Computed values

ThCu₂BaSe₄ in No. 164 by r²SCAN+rVV10 -> ΔHf -1.29 eV atom⁻¹
SnMn₂LiN in No. 123 by PBE -> ΔHf -0.30 eV atom⁻¹
CdSe in No. 225 by r²SCAN+rVV10 -> ΔHf -0.67 eV atom⁻¹; vs lab value: CdSe (P63mc): formation enthalpy = -145.62 kJ/mol
CeNa₆O₅ in No. 107 by r²SCAN+rVV10 -> ΔHf -2.03 eV atom⁻¹
Sn₄Rh₂Ru₂Ti₃ in No. 166 by r2SCAN -> ΔHf -0.52 eV atom⁻¹
AuEuSi in No. 187 by r2SCAN -> ΔHf -0.76 eV atom⁻¹
BaCl₂F₈ in No. 97 by r2SCAN -> ΔHf -1.62 eV atom⁻¹
NiDyB₄ in No. 74 by PBE -> ΔHf -0.52 eV atom⁻¹
Mg₂Lu₅Li₅O₁₂ in No. 22 by r²SCANh -> ΔHf -3.12 eV atom⁻¹
NiMnP2O7 in C2 by r²SCAN+U -> ΔHf -2.28 eV atom⁻¹
NiLu₂Ge₆ in No. 38 by r2SCAN -> ΔHf -0.47 eV atom⁻¹
MnCdI₄ in No. 12 by r²SCAN+rVV10 -> ΔHf -0.76 eV atom⁻¹